First-principles data

r2SCAN meta-GGA run on AlAgScLa in F-43m finished: real part of the relative permittivity at 633 nm = -1.3, optical dielectric constant (imaginary part, 633 nm) = 13